Simulation summary

At the WC level, the (110) surface plane of intermetallic Sr4Mg5La (space group P4/mmm) (d_slab = 11.5 Å) shows a calculated E_gap of 0.00 eV.

According to DFT-r2SCAN, Cs2InBr4Cl (space group I4mm) has a calculated E_gap of 3.09 eV.

At the HISS level, the (001) surface plane of Na3ScF6 (sodium hexafluoroscandate) (space group P2_1/c) (d_slab = 4.1 Å) shows a calculated E_gap of 8.70 eV.

According to mBJ, RhPS (space group P2_13) has a calculated E_gap of 1.93 eV.

At the HSEsol level, the (010) surface plane of CaYAgS3 (calcium yttrium silver sulfide) (space group P2_1/m) (d_slab = 7.8 Å) shows a calculated E_gap of 2.72 eV.

At the DFT (LDA) level, intermetallic ZrAg4 (space group C2/m) shows a calculated E_gap of 0.00 eV.

At the HISS level, a (110)-oriented slab of intermetallic V2MoPd (thickness: approx. 11 Å) shows a calculated E_gap of 0.00 eV.

At the DFT-r2SCAN level, the (101) surface plane of tetragonal hafnium dioxide (d_slab = 14.6 Å) shows a calculated E_gap of 4.78 eV. Measurements on bulk HfO2 (phase not stated) find a band gap of 5.8 eV.

According to r2SCANh, InGaAsP (space group P1) has a calculated E_gap of 1.52 eV.

At the r2SCAN+SOC level, the (100) surface plane of intermetallic V4WRu (space group Cmmm) (d_slab = 4.2 Å) shows a calculated E_gap of 0.00 eV.

According to HISS, a (110)-oriented slab of intermetallic TaPt5 (~14 Å thick ({311} of the parent cubic lattice)) has a calculated E_gap of 0.00 eV.

According to HSE06+D3(BJ), a freestanding sheet of diindium pentatelluride(II) (N = 2 layers) has a calculated E_gap of 1.49 eV.

According to DFT-r2SCAN, intermetallic FePt2 (space group P-62m) has a calculated E_gap of 0.00 eV.

According to PBEsol+DMFT, Co2N (dicobalt nitride) (space group P-31m) has a calculated E_gap of 0.00 eV.

According to HISS+SOC, a (110)-oriented slab of intermetallic Zr4NbPd3 (roughly 7 Å in thickness, outermost Pd sites occupied by Pt) has a calculated E_gap of 0.00 eV.

At the DFT-HSE06 level, the (100) surface plane of CaCoSb2 (calcium cobalt antimonide) (space group P4/nmm) (d_slab = 8.5 Å) shows a calculated E_gap of 0.00 eV.